{"compound": "Be-doped 4H-SiC (P6₃mc, 1.3×10²¹ cm⁻³, 2.78% of Si sites substituted)", "system": "dopants: neutral and periodic, site: hexagonal, neighbors: 4 C, lattice: undoped r2SCAN, site symmetry: 3m, SOC: off", "method": "r2SCAN meta-GGA", "remark": "not checked against measurements; another form is close in energy, and other methods may prefer it", "magnetic moment per dopant atom [μ_B]": 0.47, "local magnetic moment of Be [μ_B]": 0.03, "magnetization on the sites adjacent to Be [μ_B]": 0.19}
{"compound": "Ge-doped AlP (F-43m, 3.8×10²⁰ cm⁻³, 1.56% of Al sites substituted)", "system": "periodic dopants in charge state q = 0, undoped lattice parameters from r2SCAN, w/o SOC", "method": "TASK on r²SCAN geometries", "remark": "not checked against measurements; dopant states pin the Fermi level, so the carrier count is an estimate", "magnetic moment per dopant atom [μ_B]": 0.66, "local magnetic moment of Ge [μ_B]": 0.14, "magnetization on the sites adjacent to Ge [μ_B]": 0.14}
{"compound": "Hf-doped InP (F-43m, 6.1×10²⁰ cm⁻³, 3.12% of In sites substituted)", "system": "neutral dopants in a periodic supercell, lattice constants fixed at the undoped r2SCAN+rVV10 values, without SOC", "method": "TASK on r²SCAN geometries", "remark": "not checked against measurements", "magnetic moment per dopant atom [μ_B]": 1, "local magnetic moment of Hf [μ_B]": 0.53, "magnetization on the sites adjacent to Hf [μ_B]": -0.09}
{"compound": "molybdenum-doped GeO2 in the rutile (P42/mnm) structure (Mo on 4.17% of Ge sites, 1.5×10²¹ Mo atoms per cm³)", "system": "periodic dopants in charge state q = 0, undoped lattice parameters from r2SCAN, w/o SOC", "method": "HSE06 on r²SCAN geometries", "remark": "not checked against measurements", "magnetic moment per dopant atom [μ_B]": 2, "local magnetic moment of Mo [μ_B]": 1.68, "magnetization on the sites adjacent to Mo [μ_B]": 0.04}
{"compound": "γ-InSe (R3m) doped with N on 2% of the Se sites (3.4×10²⁰ cm⁻³)", "system": "layered bulk, q = 0 dopants in a periodic supercell, site adjacent to 3 In on the −z side of its layer, cell fixed at the host r2SCAN+rVV10 lattice, dopant site 3m, spin-orbit coupling not included", "method": "r²SCAN on r²SCAN+rVV10 geometries", "remark": "not checked against measurements; another form is close in energy, and other methods may prefer it; its carriers are neither clearly free nor bound", "magnetic moment per dopant atom [μ_B]": 0.97, "local magnetic moment of N [μ_B]": 0.38, "magnetization on the sites adjacent to N [μ_B]": -0.01}
{"compound": "2H-WS2 (P63/mmc) containing 2.3×10²¹ cm⁻³ substitutional Sb_S defects (6.25% of S sites)", "system": "neutral dopants periodically arranged in the layered bulk, cell fixed to the undoped r2SCAN+rVV10 one, spin-orbit interaction omitted", "method": "TASK on r²SCAN+rVV10 geometries", "remark": "not checked against measurements; its carriers are neither clearly free nor bound", "magnetic moment per dopant atom [μ_B]": 0.63, "local magnetic moment of Sb [μ_B]": 0.14, "magnetization on the sites adjacent to Sb [μ_B]": 0.18}
{"compound": "Zn-doped 4H-SiC (P6₃mc, 1.3×10²¹ cm⁻³, 2.78% of C sites substituted)", "system": "dopants: neutral and periodic, site: hexagonal, neighbors: 4 Si, lattice: undoped r2SCAN, site symmetry: 3m, SOC: off", "method": "LAK on r²SCAN geometries", "remark": "not checked against measurements; another form is close in energy, and other methods may prefer it", "magnetic moment per dopant atom [μ_B]": 1.96, "local magnetic moment of Zn [μ_B]": 0.41, "magnetization on the sites adjacent to Zn [μ_B]": 0.44}
{"compound": "hexagonal ZnO (P63mc) with V substituting for 2.78% of the Zn atoms (1.2×10²¹ cm⁻³)", "system": "periodic dopants in charge state q = 0, undoped lattice parameters from r2SCAN, w/o SOC", "method": "r2SCAN meta-GGA", "remark": "not checked against measurements", "magnetic moment per dopant atom [μ_B]": 2.03, "local magnetic moment of V [μ_B]": 1.84, "magnetization on the sites adjacent to V [μ_B]": 0.02}